First-principles data

* Sn-doped monoclinic ZrO2 (P21/c) with 25% of cation sites substituted, unstressed, disorder represented by a single Zr24Sn8O64 quasirandom cell: HSE06 on r²SCAN+rVV10 geometries (remark: not checked against measurements) top of the occupied states relative to that of the polar Pca2_1 phase, anion-aligned 0.02 eV, conduction-band offset relative to the polar Pca21 phase (anion-aligned) 0.01 eV
* diamond cubic silicon, carbon-vacancy complex (C_Si–V_Si), charge -1, spin 1/2, about Cs symmetry, nucleus: Si with 4 Si at 2.36 Å, 5.91 Å from the atom with the most spin, mean of 2 alike: r²SCAN on HSE06 geometries (remark: the isotropic part lacks core polarization) isotropic part of the ²⁹Si hyperfine tensor -12.6 MHz, silicon-29 dipolar hyperfine coupling constant (A∥ − A_iso)/2 -1.96 MHz
* amorphous indium gallium zinc oxide with an atomic ratio of In:Ga:Zn = 1:1:4, In atom (bonded to 5 O; to 6 O without the defect; 2.55 Å from the defect) at an O vacancy holding two H (charge 0; as two H on metals; the missing O was bonded to 1 In and 3 Zn; nearest metals Zn at 1.9 Å, Zn at 2.1 Å, Zn at 2.3 Å, In at 2.6 Å and Zn at 3.1 Å): r2SCAN (remark: not checked against measurements; a learned potential made the glass; with the core hole its sign may differ) ΔEB(In 1s, initial state) with respect to the pristine-film In average -0.04 eV, ΔEB(In 1s, initial state) with respect to the same site in the defect-free cell 0.41 eV
* clean Cu(111), reaction HfCp(NMe2)3 → C11H22HfN3* + H* (by C-H scission; HfCp(NMe2)3 = (cyclopentadienyl)tris(dimethylamido)hafnium) at a full inhibitor layer of aniline (bound by aniline → C6H6N* + ½ H2; 5.4 per nm²), A = 1.48 nm², P = 10 Pa: transition-state theory on rev-vdW-DF2//r²SCAN+rVV10 (remark: not checked against measurements; a surface atom is drawn up, over an unknown barrier; from a constrained structure, not a true saddle; the final products' energy is unknown; with estimated vibrations) common logarithm of the net per-site reaction rate in s⁻¹ at 150 °C, competition from other reactions ignored -32.2, common logarithm of the net per-site reaction rate in s⁻¹ at 250 °C, competition from other reactions ignored -26.6, common logarithm of the net per-site reaction rate in s⁻¹ at 350 °C, competition from other reactions ignored -22.7
* α-cristobalite SiO2(101) slab terminated by 4.9 single Si–OH groups per nm² of surface, etch step (*O)3SnF + HCl(g) → (*O)2SnClF···*OH (HCl adding across the Sn-O back bond; Sn in place of the reacting Si atom), lateral cell size: 1.63 nm²: RPBE//r²SCAN+rVV10 (remark: not checked against measurements) energy of adsorption before reaction (negative = favourable) -0.13 eV, energy of the product state with respect to the non-interacting reactants -0.53 eV, energy change on forming the product from the separated reactants at the most favourable site identified -0.71 eV
* amorphous TiO2 surface bearing 4.1 OH groups per nm², reaction MoO2Br2 → MoO2Br* + Br*, 1.46 nm² periodic slab model: HSE06-D3(BJ)//r²SCAN+rVV10 (remark: not checked against measurements; one patch of a glass that a learned potential made) ΔE_rxn (separated reactants → adsorbed products) -1.47 eV
* 4H-SiC (space group P63mc), Au on Si's site, 4H polytype, hexagonal (h) Si site, charge -1, 2 unpaired electrons, no free-carrier scattering, 1e20 defects/cm³, averaged over directions: HSE06 (partly with r²SCAN force constants) + T-matrix and Boltzmann transport (remark: the same calculation in r2SCAN missed its lab check on dopants that give free carriers; the defect's scattering is probably a little low; leaves out scattering by the defect's spin or reorientation; from a small supercell, whose images affect the defect strongly; the force constants are rough) phonon thermal conductivity degradation (T = 300 K) 78 %, increase in thermal resistivity at 300 K 7.6 m K/kW
* monoclinic zirconia, tellurium incorporated on the oxygen sublattice (Te_O), 4-fold Zr-coordinated O site, mean distance 2.21 Å, total magnetic moment 1 μB for q = +3 and 0 μB for q = +2, metastable configuration for q = +2: HISS (remark: it has rearranged away from the named sites; one charge is never the lowest (negative U); this method missed its lab check) (3+/2+) CTL above the VBM 2.97 eV, (3+/2+) CTL below the CBM 3.16 eV
* wurtzite Al0.75Sc0.25N with 8.33% Gd on the cation sublattice, no applied stress, one SQS realization with cell contents Al32Sc12Gd4N48, uniformly poled (one domain): r²SCAN+rVV10 clamped-ion piezoelectric constant e33 -0.52 C/m², piezoelectric tensor component e33, internal-displacement contribution 2.83 C/m², clamped-ion elastic stiffness constant c33 366 GPa
* HfO2 (hafnium oxide) (space group Pca21, no. 29), silicon incorporated on the hafnium sublattice (Si_Hf), charge +1, spin 1/2, about C1 symmetry, nucleus: O with 1 Si at 1.87 Å and 2 Hf at 2.10 to 2.23 Å, 2.23 Å from the atom with the most spin: HSE06 (remark: the electron may be partly the host's own) isotropic hyperfine parameter a for ¹⁷O -49.4 MHz, ¹⁷O axial hyperfine parameter b with A∥ = a + 2b -40.9 MHz, ¹⁷O quadrupolar coupling constant CQ -3.20 MHz, EFG asymmetry parameter η 0.58, N↑ − N↓ in the atom's Voronoi cell 0.241 electrons, spin-up minus spin-down s occupation in the atom's PAW sphere 0.008 electrons
* CF2 adsorbed on TiN(111) with a full monolayer of O at the next N lattice sites and 1/3 ML H bonded to the O, intact molecule, surface coverage 1.08 nm^-2: vdW-DF2 (remark: not checked against measurements; an idealized termination; at best metastable, as a reacted form is lower in r2SCAN+rVV10) adsorption energy, defined as E(adsorbate/surface) − E(surface) − E(free adsorbate) -0.29 eV
* ion-pair production in the gas phase (e + TiF2(NH3) → NH3⁺ + TiF2⁻ + e): r²SCAN-D4//ωB97X-D3(BJ) (remark: not checked against measurements) thermodynamic threshold (T = 0 K) 10.28 eV
* surface reaction CH3CH_ads → CH3C_ads + H_ads on IrAl(110), Al/Ir termination: harmonic transition-state theory on r²SCAN+rVV10//rev-vdW-DF2 (remark: the same calculation in rev-vdW-DF2 missed its lab check on barriers) log10 of the forward rate constant in s⁻¹ at 200 °C 7.7, log10 of the forward rate constant in s⁻¹ at 300 °C 8.7, log10 of the forward rate constant in s⁻¹ at 400 °C 9.4, common logarithm of the rate constant of the back reaction in s⁻¹ per site, at 300 °C and unit coverages 1.2
* amorphous InGaZnO4 of low density (5.53 g/cm³), O atom (bonded to 1 In, 1 Ga and 1 Zn at 1.83 to 2.23 Å), defect-free, quenched sample 3: HSE06 on r²SCAN geometries (remark: such values missed their lab check; a learned potential made the glass) ¹⁷O quadrupole coupling constant (C_Q) -3.51 MHz
* Si2N2O (disilicon dinitride oxide) (space group Cmc21, no. 36), antisite oxygen on the nitrogen sublattice (O_N), charge 0, spin 1/2, about C1 symmetry, nucleus: O with 2 Si at 1.62 Å, 3.48 Å from the atom with the most spin: r²SCAN on HSE06 geometries (remark: this charge is never the stable one; in a test radical the isotropic part was over 25% off the all-electron value) isotropic hyperfine parameter a for ¹⁷O -9.40 MHz, ¹⁷O axial hyperfine parameter b with A∥ = a + 2b -1.69 MHz
* unimolecular decomposition of SiFClBrI(g) to SiFBrI(g) and Cl(g): PBE0-D3(BJ)//ωB97X-D3(BJ) (remark: not checked against measurements) D_0 4.49 eV
* Ga-doped stepped Ir(211) (one dopant atom on the Ir site 0.7 Å below the surface): BEEF-vdW on rescaled rev-vdW-DF2 geometries (remark: the same calculation in rev-vdW-DF2 missed its lab check on pure metals) ΔE_sub (Ga from GaH3(g) − 3/2 H2(g), Ir to Ir(s)) -2.75 eV, segregation energy relative to the equivalent site 4.6 Å below the surface (negative if this site is favored) -1.19 eV
* Cl2* ⟶ 2 Cl* on NiSi2(111) with Si termination: harmonic transition-state theory on r²SCAN+rVV10//rev-vdW-DF2 (remark: the same calculation in rev-vdW-DF2 missed its lab check on barriers; no saddle, as the path falls straight to the products; a reactant or product has no intact minimum) common logarithm of the rate constant of the back reaction in s⁻¹ per site, at 300 °C and unit coverages -22.2
* SiBr3I* → SiBr3* + I* on the Si-terminated tetragonal WSi2(112) surface: harmonic transition-state theory on rev-vdW-DF2 (remark: this method missed its lab check on barriers) common logarithm of the rate constant of the back reaction in s⁻¹ per site, at 300 °C and unit coverages -0.6, log10 of the reaction probability per gas-surface collision at 300 °C 0.0
* L12 NbRh3: PBEsol (remark: not checked against measurements) squared free-carrier (Drude) plasma energy 33.0 eV²
* aqueous oxidation of the Si-Si bond of Si(SiH3)2(OH)-SiH3 (a cluster model of silicon) by peracetic acid with HF, microsolvated by 3 additional waters, 1 M etchant with its components preassociated, oxidation via a stepwise route: LC-ωPBE-D3(BJ)/SMD//B3LYP-D4 (remark: this method missed its lab check) reactant-complex free energy at 25 °C, referenced to the free reactants 20.1 kJ/mol, Gibbs free energy of the first transition state (Si-O bond formation and H transfer) relative to the separated reactants at 25 °C 91.4 kJ/mol, Gibbs energy of the addition intermediate at 25 °C measured from the isolated reactants 84.5 kJ/mol, Gibbs free energy of TS2 (Si–O bond formation, Si–Si and O–O bond cleavage) relative to the separated reactants at 25 °C 102.0 kJ/mol, Gibbs free energy change from the separated reactants to the product complex at 25 °C -498.2 kJ/mol
* Si-doped polar orthorhombic (Pca2_1) ZrO2 with Si on 6.25% of the cation sites and uncompensated vacancies on 3.12% of the O sites, fully relaxed, one Zr30Si2O62 SQS, uniform shift-across (SA) switching path through Pbcm, O passing through the cation planes: r2SCAN (remark: not checked against measurements) energy barrier for polarization reversal 185.1 meV per formula unit, ΔE(reversed − initial), same dopant site occupancy 36.1 meV per formula unit, spontaneous polarisation along c, taken as half the switched charge 76.9 μC/cm2
* polar o-ZrO2 with 6.25% of the cations replaced by Ce, at zero stress, single quasirandom Zr30Ce2O64 supercell without domain walls, tensor axes: 1 long axis, 3 along P (P = 0 in fluorite): r²SCAN+rVV10 (remark: not checked against measurements) stiffness matrix element C44 85 GPa, stiffness matrix element C55 84 GPa, stiffness matrix element C66 119 GPa
* H-transfer step from adsorbed CHCHCHCHC to the Ru(10-11) surface, CHCHCHCHC* → CCHCHCHC* + H*: optB88-vdW//rev-vdW-DF2 (remark: not checked against measurements) ΔE_rxn (species adsorbed separately) -0.30 eV